At the PBEsol level, CrFeCoZn (F-43m) shows a mean atomic volume of 12.0 Å3/atom. According to PBE+D3(BJ), AgGaBr4 (Cmcm) has a mean atomic volume of 33.2 Å3/atom.